hydrogenated a-SiCN containing 39 atom % H (Si36N22C28H54 supercell), reaction Si-C + HBr → Si-Br + H-C of one molecule with one Si-C bond, at one 1.87 Å bond picked for a low product, with the attacked Si bonded to 1 H, 1 N and 2 C, and the leaving C to 4 Si at angles of 104°, 108° and 129° to the bond by rev-vdW-DF2 on r2SCAN+rVV10 geometries (remark: not checked against measurements; the glass is a bond-switching model) => energy of the molecule beside the bond before it reacts (relative to the free gas and the empty glass) -0.44 eV
porous OSG (SiCOH) with CH3/Si = 2/3 (Si27C18O45H54 cell), reaction Si-O + HBr → Si-Br + H-O of one molecule with one Si-O bond, scission of a representative 1.62 Å bond, with 4 O around the attacked silicon and 2 Si subtending 141° at the leaving oxygen by r2SCAN+rVV10 (remark: not checked against measurements; the glass is a bond-switching model) => energy of the molecule beside the bond before it reacts (relative to the free gas and the empty glass) -0.34 eV